monoclinic GeBiSbTe4 (Cm), -2.4% biaxial strain in the (100) plane by r2SCAN+rVV10 -> cell length a 29.46 Å, b lattice parameter 4.162 Å, unit-cell parameter c 7.221 Å, density 6.878 g cm⁻³, average nearest-neighbor distance 2.958 Å, shortest Sb–neighbor distance in the first coordination shell 2.951 Å
scheelite-type HfGeO4 by MN12-L -> absorption edge at α = 10 μm⁻¹ 5.641 eV, reflectance R at λ = 589 nm 11.76 %, index of refraction at 589 nm 2.044, 589 nm extinction coefficient 0.000, index of refraction at 193 nm 2.453, 193 nm extinction coefficient 0.336
orthorhombic CaNiSi2 (Cmmm) by HSE06 hybrid DFT -> transverse acoustic velocity v_T in polycrystalline form 4.265 km s⁻¹, Debye temperature from elastic wave velocities 550.1 K
orthorhombic HfFe5B2 (Immm) by TM -> near-Fermi-level density of states (DOS, window half-width ≈ 0.2 eV) 0.539 states/eV per atom, spin polarisation near the Fermi level -17.15 %, maximum spin magnetic moment on a single atom 2.080 Bohr magnetons